HfTi2C2N (I4mm) | PBEsol | formation energy -1.24 eV/atom
ordered BiSe0.75S1.25 (Cm) | r²SCAN+D3(BJ) | formation energy -0.39 eV/atom